Calculated properties

| Formula | Space group | System | Theory | Remark | Result |
|---|---|---|---|---|---|
| AlIn<sub>7</sub>P<sub>2</sub>Sb<sub>6</sub> | Pm, no. 6 | In-site Hf (Hf<sub>In</sub>) (site 3 of 7), substitution level 1/14 | r2SCAN | - | lattice constant a 8.960 Å; lattice constant b 4.515 Å; lattice constant c 12.66 Å; mean distance from the doped site to its 4 nearest neighbours 2.736 Å; change in volume per atom 0.223 % |
| Ca<sub>3</sub>Ge<sub>4</sub>Zn<sub>2</sub> | C2/m, no. 12 | (110) surface, 11.7-Å-thick slab | HSE06 | - | density of states within about 0.2 eV of the Fermi level 0.223 states/eV per atom |
| AlAuLu | P31m, no. 157 | Lu-site Hf (Hf<sub>Lu</sub>), substitution level 1/9 | BEEF-vdW | doubtful: it includes the strain energy of another functional's geometry | substitution energy 0.75 eV |
| AgIn<sub>2</sub>Ni<sub>2</sub> | - | thin (0001)-oriented layer, ~10 Å thick, indexed on the ordered crystal's axes, outermost In replaced by Bi | PBEsol | - | work function 4.05 eV |
| AsGe<sub>16</sub>P<sub>15</sub>Ru<sub>4</sub> | P1, no. 1 | - | PBEsol | - | calculated widest gap near the Fermi level 0.956 eV; calculated gap between filled and empty levels 0.956 eV |
| In5GaP5As | Pmm2 | neutral In vacancy (site 3 of 5), 24-atom cell, from the pure elements | PBEsol | doubtful | defect formation energy 4.11 eV |
| SSe<sub>15</sub>Ta<sub>4</sub>Zr<sub>4</sub> | P3m1, no. 156 | - | rVV10 | - | density of states within about 0.4 eV of the Fermi level 0.401 states/eV per atom |
| Cu<sub>2</sub>ScY | P4/mmm, no. 123 | (110) surface, 9.4-Å-thick slab | PBEsol | - | work function 3.35 eV |
| Cu<sub>4</sub>NaS<sub>4</sub> | P-3m1, no. 164 | S-site Cl (Cl<sub>S</sub>) (next to 3 Cu and 1 S), Cl doping level: 25% | r2SCAN | - | density of states within about 0.4 eV of the Fermi level 0.734 states/eV per atom |
| ordered PtSe<sub>1.5</sub>Te<sub>0.5</sub> | C2/m, no. 12 | nanosheet, 3 ML | r2SCAN | - | ionization potential 4.78 eV |
| Ag<sub>2</sub>Mg<sub>4</sub>Sr | P4<sub>2</sub>/mnm, no. 136 | (001) surface, 9.1-Å-thick slab | vdW-DF-C09 | - | density of states within about 0.2 eV of the Fermi level 0.320 states/eV per atom |
| Al<sub>7</sub>Cu | P1, no. 1 | neutral Al vacancy defect (Vac<sub>Al</sub>) (next to 8 Al and 4 Cu), supercell size: 32 atoms | PBEsol+D3 | - | density of states within about 0.4 eV of the Fermi level 0.356 states/eV per atom |
| K<sub>3</sub>NbSe<sub>2</sub>Te<sub>2</sub> | Fmm2, no. 42 | (110) surface, 8.1-Å-thick slab | PBEsol | - | surface energy 0.18 J/m² |
| orthorhombic CoEuO<sub>3</sub> | - | (100) surface, 10.6-Å-thick slab | r2SCAN | - | density of states within about 0.2 eV of the Fermi level 0.611 states/eV per atom; spin polarisation near the Fermi level 71.74 %; largest spin moment on one atom 6.259 μB |
| Mg<sub>9</sub>Si<sub>5</sub> | P6<sub>3</sub>/m, no. 176 | Mg-site Bi (Bi<sub>Mg</sub>) (11-fold site), substitution level 1/18 | LAK | doubtful: it includes the strain energy of another functional's geometry | substitution energy 1.99 eV |
| H<sub>2</sub>N<sub>2</sub>TiZr | P4mm, no. 99 | - | RPA@r2SCAN | - | energy of mixing from ZrNH and TiNH in the P4/nmm structure 30.26 meV/atom |
| CCrNNb | R3m, no. 160 | - | PET-OMat-S (machine-learned potential) | - | shear modulus (Hill average) 71.11 GPa; Young's modulus (Hill average) 195.2 GPa; elastic constant C11 461.1 GPa; elastic constant C12 187.4 GPa; elastic constant C13 165.6 GPa; elastic constant C33 363.3 GPa |
| As<sub>2</sub>In<sub>8</sub>P<sub>3</sub>Sb<sub>3</sub> | Cm, no. 8 | neutral In vacancy defect (Vac<sub>In</sub>) (site 3 of 8), supercell size: 48 atoms, reference: pure elements | AM05 | doubtful: it includes the strain energy of another functional's geometry | defect formation energy 3.33 eV |
| MoPdRh<sub>7</sub> | Imm2, no. 44 | - | r2SCAN | - | volume 14.0 Å³ per atom |
| Mg<sub>2</sub>ScSn<sub>3</sub> | Cmmm, no. 65 | (010) surface, 21.4-Å-thick slab | LDA | - | work function 3.99 eV |
| HfNTi | P3m1, no. 156 | N-site O (O<sub>N</sub>), substitution level 1/9 | HSE06 | - | substitution energy -1.51 eV |
| HfPtTe<sub>6</sub>Zr | P3m1, no. 156 | - | r2SCAN+D3(BJ) | - | lattice constant a 3.986 Å; lattice constant c 19.02 Å |
| Ga<sub>3</sub>LaRh | I4mm, no. 107 | neutral La antisite on the Ga site (La<sub>Ga</sub>) (5-fold site), supercell size: 25 atoms | r2SCAN+D3(BJ)-ATM | - | density of states within about 0.4 eV of the Fermi level 0.517 states/eV per atom |
| CdSe<sub>3</sub>Zn<sub>2</sub> | I-4m2, no. 119 | - | HSE06 | - | lattice constant a 4.119 Å; lattice constant c 17.68 Å |